First-principles data

We ran DFT (PBEsol) on SnTe2 (space group Pa-3) (-3% biaxial strain in the (111) plane) and found that its strain energy E_s is 1.654 meV/atom and its ⟨σ_∥⟩ (tension positive) is -0.283 GPa.

When B4PNSb2 (space group Pmm2) is calculated with HSE06 hybrid DFT, the DOS within ~0.2 eV of E_F is 0.023 states/eV per atom.

When cubic GaMn2Nb (space group Fm-3m) (AFM, alternating (110) planes) is calculated with r2SCAN meta-GGA, the magnetization M is 0.00 Bohr magnetons per atom.

We ran r2SCAN meta-GGA on orthorhombic ordered Hf0.25Ti0.75Si (space group Pmmm) and found that its lattice constant a is 3.695 Å, its b-axis lattice constant is 4.300 Å, its cell parameter along the c axis is 7.640 Å, its crystal density is 5.943 g/cc, its mean NN distance is 2.639 Å and its d_min(Si–first shell) is 2.612 Å.